Calculated properties

| Crystal | System | Functional | Principal ¹⁷O hyperfine value (smallest in size) [MHz] | Principal ¹⁷O hyperfine value (middle in size) [MHz] | Principal ¹⁷O hyperfine value (largest in size) [MHz] | Core-polarization part of the isotropic ¹⁷O hyperfine coupling [MHz] |
|---|---|---|---|---|---|---|
| baddeleyite-type HfO2 | palladium on the hafnium site (Pd_{Hf}), charge +2, spin 1, about C1 symmetry, nucleus: O with 1 Pd at 2.10 Å and 3 Hf at 2.20 to 2.46 Å, 3.14 Å from the atom with the most spin | HSE06 | -1.49 | -2.32 | -16.0 | 4.04 |